r²SCAN run on PmAu₄Zn (space group F-43m) (remark: 4f moments left out) finished: magnetization M = 0.00 μ_B/atom
r²SCAN run on Gd6CoCuIn (space group Immm) finished: magnetization M = 5.08 μ_B/atom